DFT results

We ran r²SCAN on HfNbO4 (#119) (under 16 GPa) and found that its atomic volume is 12 Å^3/atom.
We ran LDA on BaGa2Si2 (#164) and found that its formation energy is -0.2 eV per atom.